Calculated properties

compound & symmetry & case & functional & density of states within about 0.4 eV of the Fermi energy [states/eV per atom] \\
\hline
Mo$_{12}$PtGe$_3$ (molybdenum platinum germanide) & Pmmm, no. 47 & neutral V$_\text{Ge}$ (site 2 of 2), 32-atom supercell & r²SCAN+rVV10+SOC & 0.553 \\
BaCaZnIn & F-43m & - & r²SCAN-L & 0.760 \\